Computed values

Q: What does PBEsol give for AsIn2N in P-4m2?
A: The atomic volume is 21.0 Å^3/atom.

Task: estimate the HSE06 result for sodium aluminate (NaAlO2) in I-42d.
Answer: atomic volume 12.2 Å^3/atom